Simulation summary

We ran HSEsol on the RuInO₄ (001) surface in P2/c (10.4 Å film) (remark: not the ground state) and found that its E_vac − E_CBM is 5.17 eV. When a neutral germanium antisite on the platinum site (GePt) in a sheet of Ge₂PtS₂Te₂ (35-atom cell) is calculated with r2SCAN+D3(BJ)-ATM, the E_vac − E_CBM is 5.16 eV. We ran HSE06 on the (100) surface of Sr2Ti2AsSbOF2 in I4mm (8.1 Å film) and found that its E_vac − E_CBM is 2.36 eV. We ran SCAN+rVV10 on the CaBiO₂Cl (010) surface in P2₁/m (10.2 Å film) and found that its E_vac − E_CBM is 2.36 eV. We ran r2SCAN on the MgAgP (110) surface in F4̄3m (10.7 Å film) and found that its E_vac − E_CBM is 3.90 eV. We ran rev-vdW-DF2 on a two-dimensional structure of ordered Sn₀.₅Ge₀.₅Se₂ in P2/m (1 layer) and found that its E_vac − E_CBM is 5.75 eV. We ran rev-vdW-DF2 on a two-dimensional structure of SrGe₂I₆ in C2/m (1 layer) and found that its E_vac − E_CBM is 3.93 eV. When the SrCuAs (112̄0) surface in P6̄m2 (4.2 Å film) is calculated with HSE06 (remark: doubtful: this k-mesh is coarse for a metal), the E_vac − E_CBM is 2.45 eV.